Computed values

Task: estimate the LAK on r2SCAN geometries result for a Ga atom (bonded to 4 O; 3.19 Å from the defect) at an O vacancy holding one H (charge -1; as H on metal; the missing O was bonded to 2 In and 1 Zn; nearest metals Zn at 1.8 Å, In at 2.3 Å, In at 2.3 Å, Ga at 3.2 Å and Ga at 3.7 Å) in a-InGaZnO4 at a low density of 4.75 g/cm³ (remark: such values missed their lab check; a learned potential made the glass; metals trap two of the electrons, and in HSE06 such forms are almost never as stable as charge +1).
Answer: C_Q (e²qQ/h) of ⁷¹Ga -17.3 MHz